First-principles data

GeIrY (Pnma, No. 62), face: (1 0 1), rich: Ge / r²SCAN / surface energy of the lowest termination of (101) where Ge is richest 1.14 J/m²